First-principles data

According to r2SCAN on HSE06 geometries, the B_N-N_B associate in h-boron nitride (at the measured lattice, charge +1, spin 1/2, about Cs symmetry, nucleus: B with 3 N at 1.37 to 1.45 Å, 1.45 Å from the atom with the most spin) (remark: in a test radical the isotropic part was over 25% off the all-electron value) has an isotropic ¹¹B hyperfine coupling a of -9.49 MHz and an axial ¹¹B hyperfine coupling b (A∥ = a + 2b) of -1.37 MHz.